{"formula": "Ta2NbAl", "sg": "P4/mmm, No. 123", "xc": "r²SCAN", "bare plasma frequency ωpl [eV]": 4.15, "RMS Fermi velocity [×10⁵ m/s]": 4.92, "ρ·λ [×10⁻¹⁶ Ω m²]": 15.0, "ωp,min [eV]": 3.91, "maximum Drude plasma frequency [eV]": 4.61, "ρλ along the most favorable axis [×10⁻¹⁶ Ω m²]": 12.4}
{"formula": "AgNi2AuO4", "sg": "P-6m2", "xc": "r2SCAN+U", "bare plasma frequency ωpl [eV]": 3.33, "RMS Fermi velocity [×10⁵ m/s]": 3.36, "ρ·λ [×10⁻¹⁶ Ω m²]": 16.1, "ωp,min [eV]": 2.40, "maximum Drude plasma frequency [eV]": 3.71, "ρλ along the most favorable axis [×10⁻¹⁶ Ω m²]": 13.2}
{"formula": "KAu3In4", "sg": "P4/mmm, No. 123", "xc": "r²SCAN", "bare plasma frequency ωpl [eV]": 5.52, "RMS Fermi velocity [×10⁵ m/s]": 8.55, "ρ·λ [×10⁻¹⁶ Ω m²]": 14.7, "ωp,min [eV]": 4.24, "maximum Drude plasma frequency [eV]": 6.06, "ρλ along the most favorable axis [×10⁻¹⁶ Ω m²]": 12.4}
{"formula": "Sc6FeS2", "sg": "P-62m, No. 189", "xc": "r²SCAN", "bare plasma frequency ωpl [eV]": 1.93, "RMS Fermi velocity [×10⁵ m/s]": 1.79, "ρ·λ [×10⁻¹⁶ Ω m²]": 27.0, "ωp,min [eV]": 1.34, "maximum Drude plasma frequency [eV]": 2.76, "ρλ along the most favorable axis [×10⁻¹⁶ Ω m²]": 14.1}